* CH₃OH* dissociation to CH₃O* + H* on C₆H₆/Mo(110) with 1.7 C₆H₆ species/nm², 1.75 nm² cell: harmonic transition-state theory on r²SCAN+rVV10//rev-vdW-DF2 (remark: the same calculation in rev-vdW-DF2 missed its lab check on clean surfaces' barriers; any barrier to entering the layer is left out) log10 of the probability of reaction per impinging gas molecule at 300 °C, provided the layer does not block it 0.0
* monoclinic gallium oxide, Zr_Ga–Li_Ga complex, charge 0, spin 1/2, on the Ga site with 4 O at a mean 1.84 Å and the Ga site with 6 O at a mean 2.00 Å, about C1 symmetry, nucleus: O with 2 Ga at 1.89 to 2.00 Å and 1 Li at 1.94 Å, with the most spin: DD-PBE0 on HSE06 geometries isotropic ¹⁷O hyperfine constant A_iso -61.9 MHz, ¹⁷O anisotropic hfi parameter (A∥ − a)/2 -128 MHz, ¹⁷O CQ -12.7 MHz, Voronoi spin population of the atom 0.835 electrons
* monoclinic hafnium oxide (P2₁/c, No. 14), W_Hf–Al_Hf complex, charge 0, spin 1/2, about C1 symmetry: DD-PBE0 on HSE06 geometries total spin population on the Al atoms 0.00 electrons, total spin population on the Hf atoms 0.04 electrons, total spin population on the O atoms 0.22 electrons, total spin population on the W atoms 0.74 electrons
* clean TiN(100) surface, Cl atom (in Cl4W; bonded to W, and to Ti of the surface; one of 4 alike) of reacted WCl6 (split into Cl4W (on N and Ti) and 2 × Cl (on Ti)), coverage 0.86 per nm²: PBEsol ΔSCF on r²SCAN+rVV10 geometries (remark: not checked against measurements; other products may be lower) ΔBE(Cl 2p3/2) vs. Cl bonded to W in WCl₆(g) (adsorbate-free surface work function Φ added) -3.63 eV
* Ge(111), with one Cl on each top Ge atom, after adsorbing 9.6 Cl per nm², 1.25 nm² cell: r²SCAN+rVV10 (remark: a rebuilt layer, which a real surface needn't reach; this method missed its lab check on level shifts) vacuum level offset between the modified and unmodified surfaces (modified minus unmodified), referenced to the bulk-like region of the slab 0.49 eV
* SiF₃CH₃_ads on platinum (111): detailed balance with unit sticking on rev-vdW-DF2 (remark: this method missed its lab check on binding energies) log10 of the thermal desorption rate constant k_des in s⁻¹ at 200 °C 12.7, log10 of the thermal desorption rate constant k_des in s⁻¹ at 300 °C 13.1, log10 of the thermal desorption rate constant k_des in s⁻¹ at 400 °C 13.3
* oxygen vacancy with incorporated nitrogen near the interface between amorphous HfO₂ and the amorphous SiO₂ beneath it, 2.7 Å into the amorphous HfO2 from interface 1: HSE06 (remark: one site in one model; the defect moves or rebonds away from this site; this method missed its lab check) isotropic HFCC (14N) of the atom with the largest spin population, charge state +2 30.0 MHz
* one extra H2O molecule (intact or dissociated into two OH groups) in amorphous In-Ga-Zn-O (In:Ga:Zn = 1:1:4), mean over sites beside voids, Fermi level at the conduction band minimum, against water vapour: HISS (remark: a learned potential made the glass; not checked against measurements, and a related check on crystals missed; without dispersion) E_f for the molecularly incorporated configuration, charge 0 -0.56 eV